Simulation summary

r2SCAN+rVV10 predicts that K$_{3}$ScBr$_{6}$ in P2$_{1}$/c has an electron band mass of 12.00 m_e.
r2SCAN+rVV10 gives C10H28Cl4N4O4 in P-1 an electron band mass of 1.90 m_e.
r²SCAN predicts that IrTaO4 in I41md has an electron band mass of 2.30 m_e.
r²SCAN predicts that SmMnSbO in P4/nmm has an electron band mass of 2.50 m_e.